crystal, symmetry, case, theory, remark, result
Ge5SSeTe3, Cm, -, PET-OMAD-S (machine-learned potential), -, mean atomic volume 24.1 Å3/atom
Nb2AlC MAX phase, P63/mmc, "(10-10) surface, 5.4 Å film", r²SCAN, doubtful: it includes the strain energy of another functional's geometry, γ_surf 2.72 J m-2
orthorhombic intermetallic NaSn2, Fmmm, "(100) surface, 4.7 Å thick film", GGA-PBE, doubtful, mean density of states in a window of roughly ±0.2 eV centred on E_F 0.479 states/eV per atom
tetragonal SnSi4C5, I-4m2, -, GFN1-xTB (tight binding), -, mean atomic volume 11.7 Å3/atom